* bare, unpassivated (100) MgO, surface Mg atom (bonded to 5 O, and to N of the adsorbate; 0.1 Å above the adsorbate-free surface's top heavy atom; one of 2 alike) beside intact adsorbed SiH2(NEt2)2, coverage = 0.57/nm2: r2SCAN+rVV10 smallest bond length d(Mg–O) 2.02 Å, distance from Mg to its farthest bonded O neighbor 2.22 Å, r(Mg_surf–N_ads) 2.43 Å